Calculated properties

We ran MS2 on Co₃NiSi₄ (#146) and found that its N(E) within ~0.2 eV of E_F is 0.387 states/eV per atom.